Computed values

When interstitial N in HfZrO4 [Pc] (net spin 0 μB at charge +3 and 1 μB at charge +2, in a metastable form at charge +2) is calculated with r²SCAN (remark: such values missed their lab check), the Franck–Condon relaxation energy in charge state +3 after a vertical transition from charge state +2 is 1.41 eV. We ran r2SCAN+rVV10 on a monolayer of HfSe₂ atop a polar Ga₂Se₃ monolayer isostructural with α-In₂Se₃ (1×1 top layer, 1×1 polar bottom layer strained to fit, its intrinsic dipole pointing to HfSe₂ above its fourfold side) (remark: not checked against measurements; rough, as the gap is nearly or fully closed) and found that its vacuum-to-vacuum electrostatic potential step (top minus bottom) is 1.255 V. We ran r2SCAN+rVV10 on EtNH2 adsorbed on bare monoclinic ZrO2(-111) (coverage 0.75 × 10¹⁴ cm⁻², molecular state) and found that its E_def,surf is 0.28 eV, its E_def(adsorbate) is 0.04 eV, its interaction energy (E_int) of the distorted fragments, adsorbate and surface is -1.89 eV and its adsorption energy contribution from nonlocal vdW correlation is -0.31 eV. When a surface Si atom (bonded to 3 Ge, and to Cl of the adsorbate; 0.5 Å below the adsorbate-free surface's top heavy atom) beside reacted BCl3 (split into BCl2 (on Ge) and Cl (on Si)) on clean p(2×2)-reconstructed Si₀.₅Ge₀.₅(100) surface with asymmetric dimers (at a coverage of 0.82/nm²) is calculated with HSE06 ΔSCF on r2SCAN+rVV10 geometries (remark: its lab check passed, but had no case like this; one random arrangement of the alloy; other products may be lower), the Si 2p3/2 BE (vs. E_vac of the adsorbate-free surface, one-point calibration to experiment) is 105.04 eV and the Si 2p3/2 CLS relative to the substrate component is 0.82 eV. We ran PBEsol ΔSCF on r2SCAN geometries on an yttrium–hydrogen defect pair (Y_La–Hᵢ) in hexagonal La₂O₃ (charge +1, atom: Y with 6 O at 2.17 to 2.55 Å and 1 H at 2.42 Å, part of the defect) (remark: such values missed their lab check, which had only other elements) and found that its Y 3d core-level binding energy shift relative to substitutional Y on the La site in charge state 0 is -0.08 eV. When a C atom (bonded to H, 2 C and Co, and to Ir of the surface) of intact adsorbed CoCp2 on bare (111)-oriented iridium surface (at a coverage of 0.98/nm²) is calculated with r2SCAN+rVV10 (remark: partly dissociated, with a bond stretched by over 18%; may be in another magnetic state), the bond distance R(C–H) is 1.09 angstrom, the shortest C–C bond is 1.44 angstrom, the length of the longest carbon–carbon bond is 1.45 angstrom, the bond distance R(C–Co) is 2.22 angstrom, the carbon–iridium bond distance to the surface is 2.48 angstrom and the vertical offset Δz from the highest non-H atom of the pre-adsorption surface is 2.5 angstrom. When the F-43m SiGe host with zinc incorporated at 3.12% of the germanium lattice positions (7.3×10²⁰ cm⁻³) (ordered alloy, periodically repeated neutral dopants, lattice constants fixed at the undoped r2SCAN values, no SOC) is calculated with TASK on r2SCAN geometries (remark: the same calculation in HSE06 missed its lab check; the mass is rough, as the band is strongly mixed), the m*_opt (holes) is 0.335 m_0 and the unscreened plasma frequency is 2.46 eV. We ran PBEsol on HSE06 geometries on a nitrogen–nitrogen defect pair (NO–NO) in monoclinic InGaZnO₄ [#10] (Ga and Zn ordered in rows, charge +1, spin 1/2, on the O site with 2 Ga and 2 Zn at a mean 1.99 Å and the O site with 2 Ga and 2 Zn at a mean 1.99 Å, about C2h symmetry, nucleus: Zn with 4 O at 1.97 to 2.25 Å and 1 N at 2.29 Å, 2.29 Å from the atom with the most spin, mean of 4 alike) (remark: the isotropic part lacks core polarization) and found that its isotropic part of the zinc-67 hyperfine coupling is 24.7 MHz and its axial component (A∥ − A_iso)/2 of the ⁶⁷Zn hyperfine tensor is 2.80 MHz. We ran HSE06 ΔSCF on r2SCAN geometries on an aluminum–oxygen defect pair (AlSi–OC) in 4H-SiC (4H polytype, charge -1, on the Si site with 4 C at 1.88 to 1.89 Å and the C site with 4 Si at 1.88 to 1.90 Å, atom: O with 2 Si at 1.71 to 1.75 Å and 1 Al at 1.91 Å, part of the defect) (remark: such values missed their lab check) and found that its O 1s core-level binding energy shift relative to substitutional O on the C site in charge state +2 is -2.72 eV. When the reaction AlH(CH3)2* → AlH(CH3)* + CH3* on Al/Rh-terminated RhAl(110) precovered with 15.8 Rh per nm² (1.01 nm² cell) is calculated with harmonic transition-state theory on optB88-vdW//rev-vdW-DF2 (remark: the same calculation in rev-vdW-DF2 missed its lab check on clean surfaces' barriers; a bond is so stretched that an adsorbate may be little more than its pieces; a pose with a barely broken bond is lower; an adsorbed state may be short-lived; it may split as it lands; the barrier may be far too high, as the top wasn't joined to the reactant; no saddle, as the path falls straight to the products), the log₁₀ of the forward rate constant kf (s⁻¹) at 200 °C is 8.9, the log₁₀ of the forward rate constant kf (s⁻¹) at 300 °C is 9.5 and the log₁₀ of the forward rate constant kf (s⁻¹) at 400 °C is 9.8. We ran r²SCAN on cleavage on the (210) plane of TiC [Fm-3m] (cut between atomic planes 0.97 Å apart, with Ti and C outermost on both sides) and found that its unrelaxed separation energy at an opening displacement of 0.15 Å is 0.210 J m⁻², its unrelaxed separation energy at an opening displacement of 0.3 Å is 0.699 J m⁻², its unrelaxed separation energy at an opening displacement of 0.45 Å is 1.319 J m⁻², its unrelaxed separation energy at an opening displacement of 0.55 Å is 1.759 J m⁻², its unrelaxed separation energy at an opening displacement of 0.6 Å is 1.981 J m⁻² and its unrelaxed separation energy at an opening displacement of 0.8 Å is 2.837 J m⁻². When an In atom (bonded to 6 O; 3.63 Å from the defect) at interstitial H (charge -1; as H on metal; nearest metals Zn at 1.6 Å, Ga at 1.8 Å, Ga at 2.6 Å, Ga at 3.2 Å and In at 3.2 Å) in amorphous 1:2:1 indium-gallium-zinc oxide is calculated with LAK on r2SCAN geometries (remark: such values missed their lab check, which had only other elements; a learned potential made the glass; usually not the lowest form at this charge; includes a lasting rearrangement of the glass), the ¹¹⁵In NQCC (C_Q) is 286 MHz. When gaseous RuS3 (name: ruthenium trisulfide) is calculated with G0W0@ωB97X-D3(BJ)//ωB97X-D3(BJ) (remark: not checked against measurements), the ionisation energy of occupied level 7, counted from the highest, degenerate levels grouped is 13.8 eV, the ionisation energy of occupied level 8, counted from the highest, degenerate levels grouped is 21.4 eV and the ionisation energy of occupied level 9, counted from the highest, degenerate levels grouped is 21.9 eV. We ran r2SCAN+rVV10//rev-vdW-DF2 on the dissociation of adsorbed CH₃OH to adsorbed CH₃ and OH on the Ru(0001) surface with CH₂CHCH₂ preadsorbed at a coverage of 2.9 nm⁻² (periodic surface cell of 1.02 square nanometres) (remark: not checked against measurements) and found that its reaction energy for separately adsorbed reactants and products is -1.21 eV. When a free-standing ZrO₂ slab (parent phase: antipolar orthorhombic Pbca, orientation: (001), cation layers: 6) (indexed on a 10.1 × 5.3 × 5.1 Å cell, bare, doped with 1 La for Zr and 1 interstitial H per 53 Å² cell, dopants in the middle layers) is calculated with PBEsol on r2SCAN+rVV10 geometries (remark: not checked against measurements; includes a rearrangement of a face), the dissolution energy of hexagonal La₂O₃ together with H₂O (displaced host cations form monoclinic ZrO₂) is 0.196 eV per La and the absolute change in vacuum-level offset upon doping is 0.44 eV. We ran r²SCAN on cleavage on the (0001) plane of Si [P63/mmc] (hexagonal-diamond structure, cut between atomic planes 2.37 Å apart) (remark: on a k-mesh that may miss the band edges) and found that its computed band-gap energy at an unrelaxed cleavage opening of 1.4 Å is 0.00 eV, its computed band-gap energy at an unrelaxed cleavage opening of 1.9 Å is 0.28 eV, its computed band-gap energy at an unrelaxed cleavage opening of 2.6 Å is 0.31 eV and its computed band-gap energy at an unrelaxed cleavage opening of 3.6 Å is 0.33 eV. We ran r2SCAN with half a core hole on an O atom (of a hydroxyl; neighbours Zn at 1.99 Å (which has 4 O), Zn at 2.04 Å (4 O), Zn at 2.10 Å (5 O); H at 0.966 Å; 0.97 Å from the defect) at interstitial H (charge +1; as a hydroxyl; nearest metals Zn at 2.3 Å, Zn at 2.4 Å, Zn at 2.4 Å, Zn at 2.5 Å and Zn at 2.9 Å) in a-In-Zn-O (cation ratio In:Zn = 1:5) (remark: such values missed their lab check; a learned potential made the glass; includes a lasting rearrangement of the glass) and found that its chemical shift of the O K absorption edge onset vs. the same atom with the defect absent is 2.25 eV and its E_centroid(with defect) − E_centroid(without defect) for the same atom's O K-edge absorption is 1.56 eV. When an O atom (bonded to 3 In and 1 Ga; 3.15 Å from the defect) at an O vacancy (charge +2; the missing O was bonded to 2 In and 1 Ga; nearest metals In at 2.5 Å, Ga at 2.6 Å, In at 2.6 Å, In at 3.2 Å and In at 3.5 Å) in amorphous 4:1:1 indium-gallium-zinc oxide is calculated with r²SCAN (remark: not checked against measurements; a learned potential made the glass; without the cell's charged background, about 0.2 eV higher per unit of positive charge; with the core hole its sign may differ), the ΔEB(O 1s, initial state) with respect to the pristine-film O average is 0.54 eV and the defect-induced initial-state shift in the O 1s binding energy of the same atom is 0.29 eV. When a Ga atom (bonded to 4 O; 3.89 Å from the defect) at interstitial H (charge +1; as a hydroxyl; nearest metals Ga at 2.3 Å, In at 2.6 Å, In at 2.6 Å, Ga at 2.7 Å and Ga at 2.7 Å) in amorphous In-Ga oxide (In:Ga = 1:2) is calculated with LAK on r2SCAN geometries (remark: such values missed their lab check; a learned potential made the glass), the C_Q (e²qQ/h) of ⁷¹Ga is 17.6 MHz. We ran ωB97M-V//ωB97X-D3(BJ) on the gas-phase protolysis Pt(CH3)2(cod) + CH3CH(CH3)OH → Pt(CH3CH(CH3)O)(CH3)(cod) + CH4 (cod: 1,5-cyclooctadiene) (remark: this method missed its lab check on activation energies) and found that its H(TS) − H(separated reactants) at 298 K on the singlet (S = 0) surface is 119.6 kJ mol⁻¹. When Ga on Si's site near the interface of SiO2 on the polar faces of Al0.25Ga0.75N (2.0 Å into the amorphous SiO2 from interface 2, the N face, (000-1), of Al0.25Ga0.75N against SiO2, at a site bonded to 1 N + 3 O) is calculated with r²SCAN (remark: one site in one model; the same calculation in HSE06 missed its lab check), the thermodynamic charge transition level ε(0/-1) referenced to the Al₀.₂₅Ga₀.₇₅N valence band maximum is 0.68 eV. We ran r²SCAN on C on O's site next to F on O's site in bixbyite In2O3 [Ia-3] (charge +1, C1 symmetry, local vibrational mode: the highest of 3, mainly a stretch of In-C) and found that its KE(defect C)/KE(mode) is 0.73, its fractional contribution to the kinetic energy of the mode from one oxygen atom located 1.58 Å from the defect carbon is 0.17, its fractional contribution to the kinetic energy of the mode from one indium atom located 2.12 Å from the defect carbon is 0.03, its kinetic energy fraction of the mode localized on an O atom near the defect is 0.02 and its angle between ⟨111⟩ and the displacement of the defect C atom is 16 degrees. When the reaction ScCp2Cl* → Sc(cyclo[CCHCHCHCH])CpCl* + H* on Al/Sc-terminated Al3Sc(111) precovered with 3.4 CH3CH(CH2)CH3 per nm² (periodic surface cell of 2.03 square nanometres) is calculated with r2SCAN+rVV10//rev-vdW-DF2 (remark: the same calculation in rev-vdW-DF2 missed its lab check on clean surfaces' barriers), the Ea from the adsorbed reactant is 1.65 eV and the transition-state energy referenced to the vapour-phase reactant is 1.06 eV. When the third transition state in the aqueous cleavage of the Si-H bond of Si(OSiH3)(SiH3)2-H (a cluster model of silicon's native oxide) by HF with H3O⁺ (3 further explicit waters, etchant at 1 mol/L, its parts already together, associative path; at this point: Si-H breaks and H transfer) is calculated with ωB97M-V/SMD//B3LYP-D4, the Wiberg bond index of the Si–H bond to the leaving group is 0.39, the intrinsic atomic orbital partial charge on the central silicon atom is 0.95 e and the partial charge on the leaving hydrogen from intrinsic atomic orbital analysis is -0.29 e.